{"compound": "Ti4Ta7Mn", "space_group": "P4/mmm", "system": "double counting: fixed, bands: r2scan, kelvin: 600", "method": "r2SCAN+DMFT at 600 K with a fixed double counting, paramagnetic", "paramagnet's gap by DMFT [eV]": 0.0, "mass enhancement by DMFT": 1.13, "electronic heat capacity coefficient γ by DMFT, per formula unit [mJ/(mol K²)]": 42.7, "paramagnet's largest lasting local moment along one axis by DMFT [μB]": 0.65, "largest instantaneous local moment along one axis by DMFT [μB]": 2.11}
{"compound": "Sc2Fe3Si", "space_group": "P6_3/mmc", "system": "double counting: fixed, bands: r2scan, kelvin: 600", "method": "r2SCAN+DMFT at 600 K with a fixed double counting, paramagnetic", "paramagnet's gap by DMFT [eV]": 0.0, "paramagnet's largest lasting local moment along one axis by DMFT [μB]": 0.82, "largest instantaneous local moment along one axis by DMFT [μB]": 1.89}
{"compound": "MnNbMo6S16", "space_group": "P-6m2", "system": "double counting: fixed, bands: r2scan, kelvin: 600", "method": "r2SCAN+DMFT at 600 K with a fixed double counting, paramagnetic", "paramagnet's gap by DMFT [eV]": 0.0}
{"compound": "tetragonal Heusler Pt2MnGa", "system": "double counting: fixed, kelvin: 600", "method": "r2SCAN+DMFT at 600 K with a fixed double counting, paramagnetic", "paramagnet's gap by DMFT [eV]": 0.0, "paramagnet's largest lasting local moment along one axis by DMFT [μB]": 3.81, "largest instantaneous local moment along one axis by DMFT [μB]": 3.93}
{"compound": "Fe3Al4Ge", "space_group": "P4/nmm", "system": "double counting: fixed, bands: pbesol, kelvin: 600", "method": "PBEsol+DMFT at 600 K with a fixed double counting, paramagnetic", "paramagnet's gap by DMFT [eV]": 0.0, "mass enhancement by DMFT": 1.56, "electronic heat capacity coefficient γ by DMFT, per formula unit [mJ/(mol K²)]": 9.9, "paramagnet's largest lasting local moment along one axis by DMFT [μB]": 0.33, "largest instantaneous local moment along one axis by DMFT [μB]": 1.66}
{"compound": "K2Ti5Se8", "space_group": "P2/m", "system": "double counting: fixed, bands: r2scan, kelvin: 600", "method": "r2SCAN+DMFT at 600 K with a fixed double counting, paramagnetic", "paramagnet's gap by DMFT [eV]": 0.0, "paramagnet's largest lasting local moment along one axis by DMFT [μB]": 0.60, "largest instantaneous local moment along one axis by DMFT [μB]": 1.57}
{"compound": "Nb6Mn6BeSi3As2", "space_group": "P3", "system": "double counting: fixed, bands: r2scan, kelvin: 600", "method": "r2SCAN+DMFT at 600 K with a fixed double counting, paramagnetic", "paramagnet's gap by DMFT [eV]": 0.0, "paramagnet's largest lasting local moment along one axis by DMFT [μB]": 0.96, "largest instantaneous local moment along one axis by DMFT [μB]": 2.23}
{"compound": "WMnIr2", "space_group": "Pmm2", "system": "u: 6.6, j: 0.88, double counting: fixed, bands: r2scan, kelvin: 600", "method": "r2SCAN+DMFT at 600 K with U = 6.6 eV, J = 0.88 eV and a fixed double counting, paramagnetic", "paramagnet's gap by DMFT [eV]": 0.0, "paramagnet's largest lasting local moment along one axis by DMFT [μB]": 2.26, "largest instantaneous local moment along one axis by DMFT [μB]": 2.92}
{"compound": "Ti4GeN2", "space_group": "Cmcm", "method": "r2SCAN+DMFT at 600 K with a fixed double counting, paramagnetic", "paramagnet's gap by DMFT [eV]": 0.0, "mass enhancement by DMFT": 1.17, "electronic heat capacity coefficient γ by DMFT, per formula unit [mJ/(mol K²)]": 8.5, "largest instantaneous local moment along one axis by DMFT [μB]": 1.53, "paramagnet's largest lasting local moment along one axis by DMFT [μB]": 0.13}
{"compound": "Ti2VAl", "space_group": "P4_2/mmc", "system": "double counting: fixed, bands: pbesol, kelvin: 600", "method": "PBEsol+DMFT at 600 K with a fixed double counting, paramagnetic", "paramagnet's gap by DMFT [eV]": 0.0, "mass enhancement by DMFT": 1.45, "electronic heat capacity coefficient γ by DMFT, per formula unit [mJ/(mol K²)]": 26.9, "paramagnet's largest lasting local moment along one axis by DMFT [μB]": 0.82, "largest instantaneous local moment along one axis by DMFT [μB]": 2.10}
{"compound": "YCrRu", "space_group": "Imma", "system": "double counting: fixed, bands: r2scan, kelvin: 600", "method": "r2SCAN+DMFT at 600 K with a fixed double counting, paramagnetic", "paramagnet's gap by DMFT [eV]": 0.0, "paramagnet's largest lasting local moment along one axis by DMFT [μB]": 1.70, "largest instantaneous local moment along one axis by DMFT [μB]": 2.70}
{"compound": "Li2Ti3Sb2Te2", "space_group": "P-3m1", "system": "double counting: fixed, bands: r2scan, kelvin: 600", "method": "r2SCAN+DMFT at 600 K with a fixed double counting, paramagnetic", "paramagnet's gap by DMFT [eV]": 0.0, "paramagnet's largest lasting local moment along one axis by DMFT [μB]": 0.94, "largest instantaneous local moment along one axis by DMFT [μB]": 1.77}